Simulation summary

Calculations on YNiGa (Pnma) with DFT (r2SCAN) yield a shear modulus of 30.5 GPa, a Young's modulus of 83.0 GPa, a Poisson ratio of 0.36, a density of 6.75 g/cm³, a hydrostatic bulk modulus of 97.5 GPa and a universal anisotropy index of 1.2.